(100) GeSc2Te4 surface (space group #119), 5.8 Å slab
functional: DFT (r2SCAN)
ionization potential: 5.08 eV

(100) RbMgAgTe2 surface (space group #119), 9.0 Å slab
functional: DFT (PBEsol)
remark: doubtful: the cells may differ in a second way, such as a distortion that only some of them made, so their differences needn't come from the stated change
computed bandgap energy: 1.43 eV